DFT results

Compound  Space group  System  Method  Result
LaGeI  P-3m1, #164  neutral O interstitial defect, cell size N_atoms = 24  r²SCAN+rVV10  average DOS within approximately ±0.4 eV of the Fermi level 0.231 states/eV per atom
Al4MoTi  I-4m2, #119  neutral Mo-site vacancy, cell size N_atoms = 48  r²SCAN+SOC  average DOS within approximately ±0.4 eV of the Fermi level 0.510 states/eV per atom
SnAuZr6  Pm-3, #200  Sb on the Sn site, on 1 of 4 sublattice sites  optB88-vdW  average DOS within approximately ±0.4 eV of the Fermi level 0.892 states/eV per atom
Ti3Pt  Pm-3n  Ir substituting for Pt, 1 in 8  r2SCAN  average DOS within approximately ±0.4 eV of the Fermi level 1.173 states/eV per atom
CrVTa8C8  P4/m, #83  -  PBEsol  average DOS within approximately ±0.4 eV of the Fermi level 0.379 states/eV per atom; spin polarisation of the electronic states near the Fermi level -5.86 %; largest local magnetic moment (spin contribution) 0.970 Bohr magnetons
CaY2Au3  P4/mmm  Ni substituting for Au (14-fold site), 1 in 12  PBEsol  average DOS within approximately ±0.4 eV of the Fermi level 0.609 states/eV per atom
Ta3NbW5  Imm2  -  PBEsol  average DOS within approximately ±0.4 eV of the Fermi level 0.641 states/eV per atom; energy relative to the composition-weighted average of Nb4W5 and Ta4W5 in their I4/mmm forms -0.290 meV/atom
C15 Co2Ti  -  Nb on the Co site, on 1 of 16 sublattice sites  optB86b-vdW  average DOS within approximately ±0.4 eV of the Fermi level 1.404 states/eV per atom
AgRuO3  Pmmm, #47  neutral Ru-site vacancy, cell size N_atoms = 30  PBEsol  average DOS within approximately ±0.4 eV of the Fermi level 0.526 states/eV per atom
CoFe6Si  P4/mmm, #123  -  r²SCAN+rVV10  average DOS within approximately ±0.4 eV of the Fermi level 0.546 states/eV per atom; spin polarisation of the electronic states near the Fermi level -37.52 %; largest local magnetic moment (spin contribution) 2.669 Bohr magnetons
Rh4YSi2  P42/mnm, #136  neutral Si-site vacancy, cell size N_atoms = 28  HSE06  average DOS within approximately ±0.4 eV of the Fermi level 0.477 states/eV per atom
CaBe2Ge2-type Ir2YSi2  -  -  r2SCAN  average DOS within approximately ±0.4 eV of the Fermi level 0.441 states/eV per atom